First-principles data

monoclinic AlNbO4 [C2/m], +0.75% uniaxial strain along [010]
functional: GW (G0W0 from HSE06)
calculated smallest direct gap: 6.451 eV

magnesium gold fluoride MgAu₂F₁₂ [P4̄m2]
functional: HSE06+D3
calculated smallest direct gap: 3.624 eV